We ran N12-SX on Zn₂Hg₂Se₃Te in P3m1 and found that its calculated band gap is 0.55 eV.